[r2SCAN meta-GGA] PdGe64 (R-3m), (01-12) surface: work function = 4.71 eV
[r2SCAN meta-GGA] triclinic Hf7AsO16 (P1), (001) slab: surface energy = 1.24 J/m²
[r2SCAN meta-GGA] orthorhombic YHf2Au7 (Pmmn): net moment = 0.00 μB per atom
[r2SCAN meta-GGA] Y6Pt7Cu (R-3), (41-50) surface: work function = 3.36 eV
[r2SCAN meta-GGA] hexagonal YSc2 (P6/mmm): largest atomic moment = 0.32 μB, magnetisation = 0.00 T, size of the spin polarisation at Fermi level = 0.00 %, lead of parallel spins over the best other order = -23 meV per magnetic atom
[r2SCAN meta-GGA] tetragonal Y6Fe13Sn (I4/mcm): shear modulus = 46 GPa, Young's modulus = 116 GPa
[optB86b-vdW] rhombohedral Nb2SiSe4Cl3 (R3): density = 4.18 g/cm³, energy above competing phases = 50 meV/atom, states at Fermi level = 0.27 per eV per atom
[r2SCAN meta-GGA] tetragonal TiNiRh2 (P4/mmm), (111) slab: work function = 4.73 eV
[HSE06 hybrid DFT] triclinic K6LiAl3Ge2O12 (P1): calculated least direct gap = 4.86 eV, calculated band gap with spin-orbit coupling = 4.86 eV
[band alignment (HSE06, as a correction to r²SCAN)] Gd2MgZrO6 (R3), (11-20) surface (remark: about 0.4 eV more on a face of like energy): barrier for electrons from GaAs by HSE06 = 2.81 eV
[r²SCAN+rVV10] monoclinic Nb3VO6(SO4)4 (P2): net moment = 0.00 μB per atom
[HSE06+D3] orthorhombic TlGaO2(OH)2 (Pmn21): energy of formation = -1.20 eV per atom
[rev-vdW-DF2] tetragonal ordered Rb2Se0.5S0.5 (P4/mmm): energy of formation = -1.09 eV per atom
[r²SCAN+rVV10] KLa2AsSe2 (P-3m1): shear modulus = 27 GPa, Young's modulus = 68 GPa
[r²SCAN+rVV10] tetragonal ordered AlSb0.75As0.25 (I-42m): calculated least direct gap = 1.36 eV
[r²SCAN+rVV10] cubic Nd2Ge2O7 (Fd-3m): density = 6.95 g/cm³, energy above competing phases = 54 meV/atom [experimental value: Nd2Ge2O7 (phase not stated): density = 6.16 g/cm³]